## GaZn<sub>3</sub>Y<sub>3</sub>La (#160)
r2SCAN-L results
remark: doubtful: it includes the strain energy of another functional's geometry
E<sub>form</sub>: -0.42 eV/atom

## BiBa<sub>4</sub>Li<sub>4</sub>Sb<sub>3</sub> (#107)
r2SCAN results
E<sub>form</sub>: -1.12 eV/atom